pristine (0001) facet of α-phase Al2O3, C atom (in CH3; bonded to 3 H, and to Al of the surface) of reacted ZnMe2 (split into CH3Zn (on O) and CH3 (on Al)), at a coverage of 0.73/nm²; r2SCAN ΔSCF on r2SCAN+rVV10 geometries (remark: its lab check passed, but had no case like this; other products may be lower); C 1s core-electron binding energy (CEBE) from the adsorbate-free substrate's vacuum level on a scale anchored to one measured line: 287.45 eV
a-SiO2 with OH coverage of 4.1 nm⁻², C atom (in a molecule with no bond to the surface; bonded to 3 C and Ru; one of 3 alike) of intact adsorbed (2,4-dimethylpentadienyl)(ethylcyclopentadienyl)ruthenium, at a coverage of 0.69/nm²; HSE06 ΔSCF on r2SCAN+rVV10 geometries (remark: its lab check passed, but had no case like this; one small patch, and a learned potential made the glass; the surface is metastable, as it has a lower form); C 1s core-electron binding energy (CEBE) from the adsorbate-free substrate's vacuum level on a scale anchored to one measured line: 290.51 eV
pristine (010) facet of Pnma NiSi (smallest lattice constant b), C atom (in C8H13Pt; bonded to H, 2 C and Pt; one of 4 alike) of reacted Pt(MeCp)Me3 (split into C8H13Pt (on Si) and CH3 (on Si)), at a coverage of 0.89/nm²; r2SCAN ΔSCF on r2SCAN+rVV10 geometries (remark: its lab check passed, but had no case like this; the thin slab distorts; the surface is metastable, as it has a lower form; other products may be lower; the hole is probably overscreened in this small cell; a charge-transfer final state, so the main line may lie higher); BE(C 1s) relative to the Fermi edge with single-line experimental calibration: 284.67 eV
(2×2)-O/Ru(0001) (0.25 ML, hcp hollow), C atom (in C4F5; bonded to F and C, and to O of the surface) of reacted hexafluorobutadiene (split into F (on Ru) and C4F5 (on O and Ru)), at a coverage of 0.99/nm²; PBEsol ΔSCF on r2SCAN+rVV10 geometries (remark: its lab check passed, but had no case like this; other products may be lower); BE(C 1s) relative to the Fermi edge with single-line experimental calibration: 287.65 eV